First-principles data

Crystal; Symmetry; System; Functional; Cutoff frequency for 50% of the phonon heat transport [1/cm]; Cutoff frequency for 90% of the phonon heat transport [1/cm]
V2Si4O11; P-1; at 300 K; r2SCAN+U; 66; 224
SSeSn; P6₃mc, no. 186; 300 K; r2SCAN+rVV10; 49; 109
silver gold sulfide (AgAuS₄); P2/c, no. 13; 300 K; r2SCAN; 29; 87
samarium copper sulfide (SmCuS₂); P2₁/c, no. 14; 300 K; r2SCAN; 38; 106
osmium antimonide (OsSb₂); Pnnm, no. 58; 600 K; r2SCAN; 79; 156
scandium zirconium oxide (Sc₄Zr₃O₁₂); P1̄, no. 2; 600 K; r2SCAN; 59; 247
AsTeCl; P3m1; at 300 K; r2SCAN+rVV10; 48; 117
Cs2Co3S4; Ibam; at 300 K; r2SCAN; 42; 140
cobalt chromium tungsten oxide (CoCrWO₆); P4₂nm, no. 102; 600 K; r2SCAN+U; 75; 243
Bi₄Se₃Te₃; R3m, no. 160; 300 K; r2SCAN+rVV10; 26; 76
Lu2Si2O7; P21/c; at 300 K; r2SCAN; 52; 142
BaCuFeO₅Y; P4mm, no. 99; 600 K; r2SCAN+U; 70; 359
Sr3As4; Fdd2; at 600 K; r2SCAN+rVV10; 37; 81
AuGaO2; P63/mmc; at 600 K; r2SCAN; 76; 226
barium iron tantalum oxide (Ba₂FeTaO₆); Fm3̄m, no. 225; 600 K; r2SCAN+U; 84; 325
KLaTe2; R-3m; at 300 K; r2SCAN+rVV10; 49; 98
FeMnO₆Sb; P4₂nm, no. 102; 300 K; r2SCAN+U; 91; 214
Li8TaNb7O24; R3; at 600 K; r2SCAN; 72; 280
D022 Al₃Nb; -; 300 K; r2SCAN; 173; 283
AgKO₆P₂; P2₁/c, no. 14; 300 K; r2SCAN; 40; 690
β-MoB; Cmcm; at 300 K; r2SCAN; 140; 192
3R-CuGaO₂; -; 300 K; r2SCAN; 67; 213
magnesium zinc oxide (Mg₂ZnO₃); P3̄m1, no. 164; 600 K; r2SCAN; 140; 406
BaBe2(BO3)2; Fddd; at 600 K; r2SCAN; 93; 601
gadolinium scandium oxide (Gd₃ScO₆); R3̄, no. 148; 300 K; r2SCAN; 52; 107
magnesium zinc sulfide (MgZn₃S₄); Pm, no. 6; 600 K; r2SCAN; 45; 98
B₄Ba₅O₁₄Te; P4/mnc, no. 128; 300 K; r2SCAN; 46; 293
strontium zinc arsenide (Sr₂ZnAs₂); Cmc2₁, no. 36; 600 K; r2SCAN+rVV10; 42; 126
CdSnSbP; Cc; at 600 K; r2SCAN+rVV10; 27; 74
calcium platinum oxide (Ca₃PtO₆); R3̄, no. 148; 300 K; r2SCAN; 56; 130
scheelite-type O₄ScV; -; 300 K; r2SCAN; 112; 304
strontium calcium sulfide (SrCa₄S₅); C2/m, no. 12; 300 K; r2SCAN; 81; 183